{"formula": "PrC12Br2", "sg": "Cmme, No. 67", "xc": "r²SCAN+rVV10", "bulk modulus [GPa]": 94}
{"formula": "Mn3O10Se3", "sg": "C2/m, No. 12", "xc": "r2SCAN", "bulk modulus [GPa]": 45}
{"formula": "NiFe3Zr2", "sg": "Pmma, No. 51", "xc": "r2SCAN", "bulk modulus [GPa]": 140}
{"formula": "columbite-type NiV2O6", "sg": "Pbcn", "xc": "r²SCAN+U", "bulk modulus [GPa]": 169}
{"formula": "Bi6Pb5Ti9Cs2", "sg": "R-3m, No. 166", "xc": "r²SCAN+rVV10", "bulk modulus [GPa]": 46}
{"formula": "W16O47(O2)", "sg": "P1", "xc": "r2SCAN", "bulk modulus [GPa]": 44}
{"formula": "AlNdO3", "sg": "R-3c, No. 167", "xc": "r2SCAN", "bulk modulus [GPa]": 208}
{"formula": "Sr3Te2S", "sg": "P-3m1, No. 164", "xc": "r²SCAN+rVV10", "bulk modulus [GPa]": 41}
{"formula": "In2Zn9MgTe12", "sg": "R3m, No. 160", "xc": "r2SCAN", "bulk modulus [GPa]": 45}
{"formula": "Pd14MnLiS16", "sg": "Cm, No. 8", "xc": "r2SCAN", "bulk modulus [GPa]": 109}
{"formula": "Zr5Cd2B8", "sg": "P-3m1", "xc": "r2SCAN", "bulk modulus [GPa]": 163}
{"formula": "Ge", "sg": "P2/m, No. 10", "xc": "r²SCAN+rVV10", "bulk modulus [GPa]": 71, "experiment": "Ge (Fd-3m): bulk modulus = 77 GPa (298 K)"}
{"formula": "CsBO2", "sg": "Pnma", "xc": "r²SCAN+rVV10", "bulk modulus [GPa]": 39}
{"formula": "Ca2Hf7O16", "sg": "R-3", "xc": "r2SCAN", "bulk modulus [GPa]": 195}
{"formula": "BiCs3O", "sg": "Cm, No. 8", "xc": "r²SCAN+rVV10", "bulk modulus [GPa]": 13}
{"formula": "Ba5Ti3O12", "sg": "P4/nmm, No. 129", "xc": "r²SCAN+rVV10", "bulk modulus [GPa]": 110}
{"formula": "Y8SiTe7Br2", "sg": "P-1, No. 2", "xc": "r²SCAN+rVV10", "bulk modulus [GPa]": 47}
{"formula": "Ba2Sc2B4O11", "sg": "P-1, No. 2", "xc": "r2SCAN", "bulk modulus [GPa]": 107}
{"formula": "Bi2AgO4", "sg": "P4/ncc, No. 130", "xc": "r2SCAN", "bulk modulus [GPa]": 43}
{"formula": "Ga2Be4Th5Ge2Si3", "sg": "P-6m2, No. 187", "xc": "r2SCAN", "bulk modulus [GPa]": 105}
{"formula": "IrGe2", "sg": "P2/m, No. 10", "xc": "r2SCAN", "bulk modulus [GPa]": 156}
{"formula": "CuThPO", "sg": "P4/nmm, No. 129", "xc": "r2SCAN", "bulk modulus [GPa]": 146}
{"formula": "CoTe3", "sg": "Im-3, No. 204", "xc": "r²SCAN+rVV10", "bulk modulus [GPa]": 59}
{"formula": "InGa3(BO3)4", "sg": "R32", "xc": "r²SCAN+rVV10", "bulk modulus [GPa]": 204}